crystal & symmetry & theory & computed band gap [eV] \\
\hline
yttrium aluminum nitride (Y2AlN3) & Pnma, orthorhombic & DFT (r2SCAN) & 1.52 \\
Li3Ti3Ta5Ir8Si8 & Pmm2 & an optimally tuned hybrid with spin-orbit coupling & 1.07 \\